First-principles data

Crystal & Theory & Remark & ΔE_form (ref. CH4(g) and H2(g)) [eV] \\
\hline
CH2C(CH)CH2/Ni2Al3(10-11) (Al-terminated) & r2SCAN+rVV10//rev-vdW-DF2 & the same calculation in rev-vdW-DF2 missed its lab check & 3.18 \\